Computed values

- Ba₂(HF)₃(AsF₆)(BF₄)₂F (P6₃/mmc, No. 194): r2SCAN energy above hull 0.0 meV/atom, cohesive energy 4.54 eV/atom, density 3.29 g/cm³